According to BEEF-vdW, a La_Au⁰ center (site 2 of 3) in monoclinic LaAu₆ [C2/c] (28-atom cell) has a density of states within about 0.4 eV of the Fermi level of 0.397 states/eV per atom. According to GGA-PBEsol, the hexagonal YCuZn(10-10) surface [P-62m] (18.3 Å film) has a density of states within about 0.2 eV of the Fermi level of 0.868 states/eV per atom. At the PET-MAD-S 1.6 (machine-learned potential) level, rhombohedral LaPt₄Zn₂Al [R-3m] shows a volume of 17.3 Å³ per atom. According to r²SCAN, Ta2VO6 [P42/mnm] (remark: not the ground state) has a largest spin moment on one atom of 2.444 μB. According to HSE, the tetragonal VCo₂Ga₃(110) surface [P4/mmm] (7.9 Å film) has a work function of 4.43 eV. At the PET-OMat-S (machine-learned potential) level, tetragonal Fe₂Rh₈PtAuGa₄ [I4/mmm] shows a shear modulus (Hill average) of 53.13 GPa, a Young's modulus (Hill average) of 145.4 GPa, a highest zone-centre vibration of the computed cell of 250.4 cm⁻¹, an energy of mixing from FeRh4AuGa2 and FeRh4PtGa2 in the P4/mmm structure of 5.982 meV/atom, a Poisson's ratio (Hill average) of 0.368 and a longitudinal speed of sound in a polycrystal of 4.674 km/s. According to GGA-PBEsol, monoclinic Mg₆Y₃ScCo₄ [Cm] has a density of states within about 0.4 eV of the Fermi level of 0.843 states/eV per atom and an energy of mixing from Mg3Y2Co2 and Mg3Sc2Co2 in the Cmmm structure of 9.349 meV/atom. At the HSE level, a (001) film of EuCrO3 (about 8 Å thick, with Se for the outermost O) shows a calculated band gap of 0.00 eV.